Simulation summary

an O vacancy in amorphous InGaZnO4 (cooled at 3 K/ps), 168-atom sample no. 2 by HSE06 (relaxed in HSE06) (remark: a learned potential made the glass; not checked against measurements; corrected for the glass's own relaxation) → long-range migration barrier from the deepest site (charge +2) 1.68 eV